Computed values

| compound | system | method | remark | adsorption energy (negative if bound) [eV] |
|---|---|---|---|---|
| α-cristobalite SiO<sub>2</sub>(101) (4.9 single silanols per nm²) with adsorbed O<sub>2</sub> | adsorbed as the whole molecule, 0.61 per square nanometre | r²SCAN+rVV10 | this method missed its lab check | -0.16 |